[hybrid DFT (HSE06)] SnAgSc (space group Amm2): E_form = -0.5 eV/atom
[DFT (PBEsol)] In5P4Sb (space group Cm): E_form = -0.2 eV/atom
[DFT (r2SCAN)] ZnMo (space group P21/m): E_form = 0.0 eV/atom
[DFT (r2SCAN)] Al2ScCu3O6 (space group C2/m): E_form = -2.4 eV/atom
[DFT (PBEsol)] Na2ThSb2 (space group P-3m1): E_form = -0.6 eV/atom
[DFT (PBEsol)] Na3Li2I5 (space group Imm2): E_form = -1.4 eV/atom
[revTPSS] CaSrO2 (space group I41/amd): E_form = -2.9 eV/atom
[rVV10] Ta2NbIr (space group Fm-3m): E_form = -0.4 eV/atom